[r2SCAN on r2SCAN+rVV10 geometries] clean m-HfO2(001), intact adsorbed HCOOH, coverage 0.95 per nm² (remark: the surface is metastable, as it has a lower form; at best metastable, as a reacted form is lower; a bond of the surface opens): adsorption-induced vacuum level shift ΔE_vac (relative to the surface without adsorbate) = -0.10 eV
[PBEsol on r2SCAN geometries] RuTi (space group No. 221), Mn diffusing by the vacancy mechanism, on Ru's site, paired with a vacancy of Ru (remark: not checked against measurements; an upper bound; activation energies built on it missed their lab check): barrier to long-range 3D migration = 4.16 eV, energy of the highest solute–vacancy exchange transition state above the lowest-energy solute–vacancy pair = 3.56 eV